{"compound": "Cr2Ti", "space_group": "Fd-3m", "system": "Li substitutional on Ti, sublattice concentration 1/8", "method": "SevenNet-l3i5 (machine-learned potential)", "substitution energy [eV]": 1.2}
{"compound": "ZnNiPtHf", "space_group": "I-4m2", "system": "Zr substitutional on Hf, sublattice concentration 1/8", "method": "hybrid DFT (HSE06)", "substitution energy [eV]": 0.1}